First-principles data

4H-silicon carbide in P63mc, hydrogen–vacancy complex (H_{i}–v_{Si}), ground-state configuration in each charge state / r2SCAN meta-GGA (remark: the spin is unsure; not checked against measurements) / lowest of the three principal elastic dipole components, charge -1, Fermi level pinned to the VBM (positive = lattice dilation) 1.7 eV / elastic dipole P_mid (intermediate eigenvalue, positive for outward expansion of the crystal), charge -1, EF = VBM 1.7 eV / P1 in the -1 charge state for EF = Ev (elastic dipole principal values ordered P1 ≥ P2 ≥ P3, positive for dilatation of the crystal) 9.3 eV
short-circuited IrO2(100)/Pca2_1-Hf0.5Zr0.5O2(001)/IrO2(100) heterostructure with each electrode terminated by its O plane, 10 cation planes thick, ordered alloy, rutile IrO2 strained to fit the film, abrupt single-domain model, polarization counted from cubic fluorite / PBEsol with a finer k-mesh on r2SCAN+rVV10 geometries (remark: the same calculation in r2SCAN+rVV10 missed its lab check; includes any change in the interface's bonding) / Φn(P away from electrode) − Φn(P toward electrode) 1.87 eV
Mo(110), with half a layer of O in threefold hollows (2×1), Cl atom (in Cl4W; bonded to W; one of 2 alike) of reacted WCl5 (split into Cl4W (on Mo and O) and Cl (on Mo)), coverage 0.89 per nm² / PBEsol ΔSCF on r2SCAN+rVV10 geometries (remark: not checked against measurements; other products may be lower) / ΔBE(Cl 2p3/2) vs. Cl bonded to H in HCl(g) (adsorbate-free surface work function Φ added) -4.02 eV
Zn2SnO4 (P4122) with 12.5% Si substitution for Zn (3.1×10²¹ cm⁻³), periodic neutral impurity centers of point group 1, first coordination shell of 4 O, pristine r2SCAN lattice vectors, non-SOC calculation / LAK on r2SCAN geometries (remark: not checked against measurements; the host is distorted throughout the cell; the valence band edge is ill-defined) / calculated mean height above the valence band edge of the impurity band in the forbidden gap 2.28 eV / calculated bottom of the impurity band in the band gap, measured from the valence band maximum 1.32 eV / calculated upper edge of the in-gap impurity band relative to the VBM 2.62 eV / electron occupancy of the impurity band in the bandgap 100 % / projection of the in-gap impurity band onto the Si atom 2 % / combined contribution of the sites adjacent to the Si dopant to the in-gap defect band 17 %
hydrolysis of the Ga–As bond in the GaAs cluster model Ga(OH)2(H2O)-AsH2 by H2O in aqueous solution, +3 explicit H2O, pure H2O, hydrolysis / DLPNO-CCSD(T)/CBS//B3LYP-D4 plus ωB97M-V/SMD solvation (remark: this method missed its lab check; in ωB97M-V/SMD it lies below a neighboring minimum, so is no barrier from that side; includes the metal's uptake of water; the metal may hold too few waters) / Gibbs energy of the Ga–As cleavage transition state (TS2) at 25 °C measured from the reactants at infinite separation 35.3 kJ mol⁻¹
bare C54-TiSi2(001), surface Ti atom (bonded to 7 Si, and to Cl of the adsorbate; 0.1 Å above the adsorbate-free surface's top heavy atom) beside reacted AlMeCl2 (inserted into a surface bond), coverage 0.64 per nm² / r2SCAN on r2SCAN+rVV10 geometries (remark: the thin slab distorts; the surface is metastable, as it has a lower form; other products may be lower) / ground-state Bader charge of Ti 1.31 e / final-state Bader charge of Ti, including the core-hole charge 0.91 e
interstitial H near the interface of HfO2/SiO2 on Si0.75Ge0.25(001) strained to Si, 1.4 Å into the amorphous SiO2 from interface 1, the upper (001) face of Si0.75Ge0.25 against SiO2, bonded to 2 Si at charge +1, bonded to 1 Si at charge -1 / r2SCAN meta-GGA (remark: one site in one model; its rebonding leaves an atom further out short of a bond; its depth differs with its charge; the same calculation in HSE06 missed its lab check) / +1/0 CTL relative to the Si0.75Ge0.25 VBM 0.03 eV
gaseous InF2Br, name: bromodifluoroindium / binary-encounter-Bethe (BEB) theory on Hartree-Fock orbitals with an ωB97M-V threshold (remark: this method missed its lab check) / maximum total electron-impact ionization cross section 8.76 Å²